Calculated properties

crystal & theory & static dielectric constant ε$_{0}$ & measured \\
\hline
scheelite NbLuO$_{4}$ & DFT-r2SCAN & 20.4 & NbLuO4 (C2/c): static permittivity = 17.4 (ceramic, microwave frequency (GHz)) \\